{"compound": "Pd10CdIn", "space_group": "C2/m", "method": "r2SCAN", "mean nearest-neighbour (NN) distance of indium for a coordination number of 12 [Å]": 2.809, "mean nearest-neighbour (NN) distance of cadmium for a coordination number of 12 [Å]": 2.813}
{"compound": "Pt3Pd3Ag3In2Ga", "space_group": "Cmm2", "method": "PBEsol", "mean nearest-neighbour (NN) distance of indium for a coordination number of 12 [Å]": 2.808}
{"compound": "ordered Pt5In0.5Ga0.5", "space_group": "C2/m", "method": "r2SCAN", "mean nearest-neighbour (NN) distance of indium for a coordination number of 12 [Å]": 2.805, "mean nearest-neighbour (NN) distance of gallium for a coordination number of 12 [Å]": 2.776}
{"compound": "Zr6Ag3Al2In", "space_group": "Cmmm", "method": "r2SCAN", "mean nearest-neighbour (NN) distance of indium for a coordination number of 12 [Å]": 3.056}